Computed values

| formula | space group | case | theory | remark | result | experiment |
|---|---|---|---|---|---|---|
| monoclinic GeSiO4 | C2, no. 5 | - | DFT-PBEsol | - | effective mass of electrons 0.64 m_0 | - |
| MgHgSe2 | P3m1 | (11-20) surface, 6.4 Å film | DFT (LDA) | - | average nearest-neighbor distance ⟨d_NN⟩ 2.527 angstrom; geometric slab thickness excluding atomic radii 4.684 angstrom; closest atom–atom distance 2.488 angstrom | - |
| trigonal Pb2SnI6 | P-3m1, no. 164 | neutral V_Sn defect, supercell size: 36 atoms | r2SCAN+rVV10 | doubtful | net μ_spin per cell 2 μB | - |
| Ge | R-3m | neutral Ge interstitial, under +2% of biaxial strain in the (111) plane, 32-atom cell, from the pure elements | PET-MAD-S 1.6 (machine-learned potential) | - | energy of formation 3.3 eV | - |
| monoclinic Pb2Sn4S3Se3 | Pm, no. 6 | neutral V_Se defect (site 3 of 3), pure-element reservoirs, 24-atom supercell | DFT-r2SCAN | doubtful: it includes the strain energy of another functional's geometry | energy of formation 2.3 eV | - |
| monoclinic TaSnS3Se | Pm, no. 6 | two-dimensional crystal, 1 ML | DFT (LDA) | doubtful | WF 5.6 eV | - |
| hexagonal ZrFe6Si5Ge | P-6m2, no. 187 | - | DFT (LDA) | not the ground state | DOS near E_F (about ±0.4 eV) 0.957 states/eV per atom; spin polarisation near the Fermi level -43.12 %; highest spin moment of any atom 1.061 μB | - |
| monoclinic Mg2SiGeO6 | Cm, no. 8 | - | revPBE | - | calculated bandgap energy 3.2 eV | - |
| monoclinic Al3GaO6 | Cm, no. 8 | - | revPBE+D3 | - | atomic volume 10 A^3/atom | - |
| TaGeSi | P3212 | - | DFT-PBE | - | DOS near E_F (about ±0.2 eV) 0.354 states/eV per atom | - |
| rhombohedral LaYSc2O6 | R3, no. 146 | - | RPBE | - | atomic volume 15 A^3/atom | - |
| orthorhombic FeSbO4 | Cmmm, no. 65 | neutral V_Sb defect, supercell size: 24 atoms | r2SCAN0 | - | calculated max. energy gap near E_F 0.538 eV; calculated ε(lowest unoccupied) − ε(highest occupied) 0.000 eV | - |
| monoclinic Ta3NbP4 | C2, no. 5 | - | DFT-PBEsol | - | bulk modulus K 215 GPa | - |
| tetragonal ZrTi2N3 | I4/mmm, no. 139 | - | DFT-PBEsol | - | DOS near E_F (about ±0.2 eV) 0.373 states/eV per atom | - |
| rhombohedral LaYAl2O6 | R32, no. 155 | neutral V_Al defect, supercell size: 40 atoms | DFT-r2SCAN | - | calculated max. energy gap near E_F 4.386 eV; calculated ε(lowest unoccupied) − ε(highest occupied) 0.651 eV | - |
| monoclinic HfTiGeSi3 (100) surface | C2, no. 5 | d_slab = 6.4 Å | DFT (LDA) | - | DOS near E_F (about ±0.2 eV) 0.574 states/eV per atom | - |
| Cu | Fm-3m | (110) surface, 7.5 Å film | LDA (VWN) | doubtful: it includes the strain energy of another functional's geometry | γ_surf 2.1 J m-2 | Cu (Fm-3m): mean surface energy = 1.72 J/m² (solid at melting point) |
| tetragonal Pb4SnSe5 (110) surface | I4/mmm, no. 139 | d_slab = 12.1 Å | vdW-DF-cx | - | ionization potential (IP) 4.2 eV | - |
| h-BN-type MgO (10-10) surface | - | d_slab = 9.1 Å | DFT-PBEsol | - | ionization potential (IP) 5.3 eV | MgO (Fm-3m): ionisation energy = 6.7 eV (MIES) |
| ZrTaC2 | P4/mmm | (110) surface, 6.9 Å film | DFT-PBEsol | - | DOS near E_F (about ±0.2 eV) 0.281 states/eV per atom | - |
| rhombohedral HfSiC2 | R3m, no. 160 | - | DFT-PBEsol | - | lattice parameter a 3.289 angstrom; c-axis length 16.73 angstrom | - |
| baddeleyite-type HfO2 (001) surface | - | d_slab = 7.9 Å | MACE-MPA-0 (machine-learned potential) | - | γ_surf 1.1 J m-2 | - |
| NaCl-type MgSe (001) surface | - | d_slab = 8.2 Å | rSCAN | - | ionization potential (IP) 5.7 eV | - |
| PtTe2 | - | two-dimensional crystal | BLYP | - | ionization potential (IP) 4.6 eV | - |
| monoclinic Sr2HfZrO6 (001) surface | P21/c, no. 14 | d_slab = 5.9 Å | DFT-PBE | - | ionization potential (IP) 5.0 eV | - |
| monoclinic MnP2SnS6 | C2, no. 5 | two-dimensional crystal, layer count 2 | r2SCAN+rVV10 | - | ionization potential (IP) 5.7 eV | - |
| HfCoSi | F-43m | - | DFT-PBE | - | formation energy from the elements -0.5 eV atom⁻¹ | - |
| tetragonal CoAgAl2 | P4mm, no. 99 | - | DFT-PBE | - | calculated bandgap energy 0.0 eV | - |
| InGa3S4 | P3m1 | Zn substituting for In, 1 in 4 | PBE+D3(BJ) | doubtful | net μ_spin per cell 0.185 μB; highest spin moment of any atom 0.013 μB | - |
| tetragonal SnPbSe2 | P4/mmm, no. 123 | neutral Pb_Se defect (next to 4 Pb and 2 Sn), pure-element reservoirs, 32-atom supercell | MACE-MPA-0 (machine-learned potential) | - | energy of formation 2.2 eV | - |
| tetragonal HfGeSnSiO8 | I-4m2, no. 119 | - | DFT (LDA) | - | effective mass of electrons 0.24 m_0 | - |
| monoclinic HfTiS2Se2 | Pm, no. 6 | N_S defect (next to 2 Hf and 1 Ti), 1/8 substitution | PBE+D3(BJ) | - | DOS near E_F (about ±0.4 eV) 0.180 states/eV per atom | - |